AgPa3N4S2 (space group I-4m2, tetragonal) by HSE06 hybrid DFT => enthalpy of formation -1.8 eV per atom